Computed values

crystal & space group & case & method & remark & result \\
\hline
Ge & Fd-3m, no. 227 & N substituting for Ge at the 30° Shockley partial, Burgers vector 1/6⟨112⟩, line along ⟨110⟩, glide plane (111), core structure: glide set, with its core atoms paired along the line, one defect per 16.1 Å of line & r2SCAN & this method missed its lab check in Si; the core shifts or is rebuilt, so it depends on the defects' spacing & defect–dislocation binding energy at E_F = E_V + 0.09 eV, positive for attraction 1.04 eV; defect–dislocation binding energy at E_F = E_V + 0.23 eV, positive for attraction 1.18 eV \\
hydrogen interstitial (H_i) in amorphous In-Sb oxide with In:Sb = 5:1 & - & mean value over the sites & HSE06 + transition-state theory with r²SCAN prefactors & a learned potential made the glass; not checked against measurements; only 4 of 12 sites gave a value; a larger cell would probably lower r2SCAN's barrier at most sites & common logarithm of the jump frequency in s⁻¹, lowest-barrier step from H on a metal to a hydroxyl group, charge -1, 100 °C 4.7; common logarithm of the jump frequency in s⁻¹, lowest-barrier step from H on a metal to a hydroxyl group, charge -1, 250 °C 7.1; common logarithm of the jump frequency in s⁻¹, lowest-barrier step from H on a metal to a hydroxyl group, charge -1, 400 °C 8.5 \\
bare (111)-oriented palladium surface & - & ordered monolayer of the carboxylic acid C11H5F17O2 (R-COOH → RCOO* + ½ H2, R = 1H,1H,2H,2H-perfluorodecyl), molecules packed at 2.54 per nm², 1 to a cell & optB88-vdW on rev-vdW-DF2 geometries & not checked against measurements; r2SCAN+rVV10's magnetism here may be an artefact; without spin, though the layer may be magnetic & monolayer formation energy per molecule from the uncoated substrate and the vapor (negative values favorable) -1.43 eV \\
Si(100)-(2×1) with one Si–NH2 and one Si–H on every dimer (same-side NH2 ordering along the row) & - & reaction N-H* + SiH2(NEt2)2 → N-SiH2(NEt2)* + HNEt2 (first ligand exchange), cell area 1.18 nm² & RPBE//r²SCAN+rVV10 & not checked against measurements & reactant adsorption energy (negative if bound) 0.37 eV; E(separated products) − E(separated reactants) 0.64 eV; E(separated products) − E(separated reactants) at the best site found 0.13 eV \\
an N vacancy with added O near the interface of Si3N4 on the polar faces of GaN & - & 1.2 Å into the amorphous Si3N4 from interface 1, the Ga face, (0001), of GaN against Si3N4 & HISS & one site in one model; shallow levels aren't counted & equilibrium defect charge state across the full band gap of GaN 1 e \\
platinum cluster (n = 3) on a bare TiC(100) substrate & - & lowest-energy non-flat-lying structure & r²SCAN+rVV10 & - & min. d(Pt–Pt), intracluster 2.48 Å; minimum distance to surface C atoms 1.93 Å; Bader net charge on the supported cluster (positive = electron-deficient) -0.95 e; cluster net spin magnetic moment from Hirshfeld analysis 0.0 μB; metal–support adhesion energy of the whole cluster, with the free cluster held in its adsorbed shape (positive if bound) 7.82 eV \\
polar orthorhombic (Pca21) Hf0.5Zr0.5O2 with Se on 3.12% of the anion sites & - & stress-free, one quasi-random Hf16Zr16O62Se2 cell, uniform polarization reversal with oxygen crossing the cation planes, through Pbcm & r2SCAN & not checked against measurements & polarization switching barrier 99.5 meV per formula unit; ΔE(reversed − initial), same dopant site occupancy -1.3 meV per formula unit; spontaneous polarisation along c, taken as half the switched charge 58.1 μC cm⁻² \\
cobalt at the (21-31) twin interface in hexagonal close-packed ruthenium & - & replacing Ru, 3.21 solute atoms per nm² & LDA + Landauer transport & the same calculation in r2SCAN missed its lab check on pure metals' clean boundaries; what a magnetic solute adds depends strongly on the functional; the functionals differ on the solute's moment; may not be converged; its magnetic state is unsure & impurity-induced excess boundary resistance (resistance × area) -0.001 fΩ m²; resistance-area product 0.758 fΩ m²; average reflection probability R 53.4 %; Landauer–Büttiker conductance per unit area 0.7049 ×10¹⁵ S/m² \\
bare (111)-oriented copper surface & - & surface Cu atom (bonded to 9 Cu, and to 2 C of the adsorbate; 0.2 Å above the adsorbate-free surface's top heavy atom) beside intact adsorbed tricarbonyl(1,3-cyclohexadiene)ruthenium, coverage 1.14 × 10¹⁴ cm⁻² & r²SCAN ΔSCF on r²SCAN+rVV10 geometries & its lab check passed, but had no case like this; partly dissociated, with a bond stretched by over 18%; at best metastable, as a reacted form is lower & Cu 2p3/2 core-level binding energy (CLBE, Fermi-level reference, aligned to one measured peak) 932.65 eV; XPS chemical shift of Cu 2p3/2 from the substrate component -0.15 eV; initial-state component of the Cu 2p3/2 binding energy shift with respect to the substrate line -0.19 eV; Cu 2p3/2 final-state shift vs. the substrate line 0.04 eV \\
siloxane-bridged bare (0001) termination of α-quartz SiO2 & - & C atom (bonded to 3 H and Al; one of 2 alike) of intact adsorbed AlMe2(OiPr), coverage 0.70 × 10¹⁴ cm⁻² & PBEsol ΔSCF on r²SCAN+rVV10 geometries & its lab check passed, but had no case like this & C 1s core ionization energy (relative to the vacuum level of the surface with no adsorbate, calibrated using one experimental peak) 289.07 eV \\
P21/c Hf0.5Zr0.5O2 with 18.8% of the cations replaced by Cr, charge-balanced by O vacancies at 4.69% site concentration & - & zero external stress, random alloy modelled by one Hf13Zr13Cr6O61 SQS & r2SCAN & not checked against measurements & median of the three pseudocubic lattice parameters 5.114 Å; longest edge of the pseudocubic cell 5.281 Å \\
gaseous RhCp(C2H4) & - & name: (cyclopentadienyl)(ethylene)rhodium & G0W0@ωB97X-D3(BJ)//ωB97X-D3(BJ) & not checked against measurements & E_B of occupied level 1 (numbered from the HOMO, degenerate levels grouped) 6.9 eV; E_B of occupied level 2 (numbered from the HOMO, degenerate levels grouped) 7.8 eV; E_B of occupied level 3 (numbered from the HOMO, degenerate levels grouped) 8.4 eV; E_B of occupied level 4 (numbered from the HOMO, degenerate levels grouped) 8.6 eV; E_B of occupied level 5 (numbered from the HOMO, degenerate levels grouped) 9.4 eV; E_B of occupied level 6 (numbered from the HOMO, degenerate levels grouped) 10.2 eV \\